Simulation summary

[PBEsol ΔSCF on r2SCAN+rVV10 geometries] clean Si(100)-p(2×2) surface with asymmetric dimers, surface Si atom (bonded to 3 Si, and to Pt of the adsorbate; 0.2 Å below the adsorbate-free surface's top heavy atom) beside reacted Pt(MeCp)Me3 (split into C8H13Pt (on Si) and CH3 (on Si)), at a coverage of 0.85/nm² (remark: its lab check passed, but had no case like this; other products may be lower): Si 2p3/2 binding energy (referenced to the vacuum level of the adsorbate-free surface, calibrated to one measured line) = 103.90 eV, Si 2p3/2 binding energy shift relative to the substrate peak = -0.44 eV